DFT results

With r²SCAN, we obtain for Ti3In in P4/mmm a volume of 18.1 Å³/atom.
Calculations on Cs2MnCl4Br2 in I4/mmm with rSCAN (remark: doubtful) yield a hole mass (harmonic mean over directions) of 1.832 m_e.
With rVV10, we obtain for MgMoSe4 in C2/c (biaxially strained by +3% in the (010) plane) a volume of 25.8 Å³/atom.
With PET-OMat-S+D3(BJ) (machine-learned potential), we obtain for SeO3 in P21/c (remark: without LO-TO splitting) a highest zone-center phonon frequency of 1000 cm-1.
With HSE, we obtain for WC-type niobium nitride in P-6m2 (at 5 GPa) a theoretical band gap of 0.00 eV. In the lab, NbN (δ, cubic, Fm-3m) at ambient pressure shows a band gap of 0 eV (a metal, no gap).
With LDA, we obtain for Zr2Zn2Ag2InAl in P-4m2 a density of states within about 0.2 eV of the Fermi level of 0.375 states/eV per atom.
With r²SCAN, we obtain for ScAlN2 in R3m a static dielectric constant of 10.7.
With TASK, we obtain for Sc2InAl2N5 in R-3m a hole mass (harmonic mean over directions) of 0.635 m_e.